First-principles data

GaS in Fm-3m; PET-MAD-S 1.6 (machine-learned potential) (remark: doubtful: it includes the strain energy of another functional's geometry); E_f: -0.47 eV per atom; vs observed: GaS (P63/mmc): formation enthalpy -194.1 kJ/mol (298 K)
orthorhombic SnZrCa2O6 in Pmm2; WC (remark: doubtful: it includes the strain energy of another functional's geometry); E_f: -2.75 eV per atom
trigonal SnPbCSe in P3m1; PET-OMAD-S (machine-learned potential) (remark: doubtful: it includes the strain energy of another functional's geometry); E_f: 0.56 eV per atom
Hf3ZrSe8 in Pmm2; PBEsol; E_f: -1.05 eV per atom
Ga5ScN6 in R3; MACE-MPA-0+D3(BJ) (machine-learned potential); E_f: -0.80 eV per atom
trigonal BiSnCuCo in P3m1; PBE; E_f: 0.08 eV per atom
LiAgH2O2 in Pm; PBE+D3(BJ); E_f: -0.93 eV per atom
BaCaTi2O6 in I-42m; PBE (remark: doubtful: it includes the strain energy of another functional's geometry); E_f: -3.04 eV per atom
monoclinic ordered Zr0.4Ti0.6N in C2/m; SevenNet-l3i5 (machine-learned potential); E_f: -1.69 eV per atom
orthorhombic GaCuCoSb in Pmc21; SevenNet-l3i5 (machine-learned potential); E_f: -0.07 eV per atom
trigonal ordered SrAl0.25Ga0.75SiH in P3m1; optB88-vdW (remark: doubtful: it includes the strain energy of another functional's geometry); E_f: -0.54 eV per atom
rhombohedral PbFe4Si3 in R3; revPBE (remark: doubtful: it includes the strain energy of another functional's geometry); E_f: 0.04 eV per atom
hexagonal SiAs2O7 in P63/m; PBE+D3; E_f: -1.49 eV per atom
orthorhombic AlGaNSb in Pmm2; PET-OMat-S (machine-learned potential); E_f: -0.16 eV per atom
ZrNb3Si4 in Pmm2; PBE (remark: doubtful: it includes the strain energy of another functional's geometry); E_f: -0.37 eV per atom
tetragonal Y2Se2Te in I-4m2; SevenNet-0 (machine-learned potential); E_f: -1.53 eV per atom
hexagonal ordered NbAs0.5P0.5 in P-6m2; PBE (remark: doubtful: it includes the strain energy of another functional's geometry); E_f: -0.86 eV per atom
AuGa3 in Fm-3m; optB86b-vdW (remark: doubtful: it includes the strain energy of another functional's geometry); E_f: -0.03 eV per atom
monoclinic Zn4SbB3O10 in Cm; PBE+D3; E_f: -1.76 eV per atom
Ga4Al3As6Sb in I-4m2; PBEsol; E_f: -0.30 eV per atom
monoclinic Si8C7Ge in Pm; r2SCAN (remark: doubtful: it includes the strain energy of another functional's geometry); E_f: -0.09 eV per atom
SrNiOTe in Cmcm; PBE; E_f: -1.14 eV per atom
tetragonal TaSbO5 in I4mm; PBE; E_f: -1.91 eV per atom
orthorhombic Al4Co6TaHf in Pmm2; PET-OMat-S (machine-learned potential); E_f: -0.48 eV per atom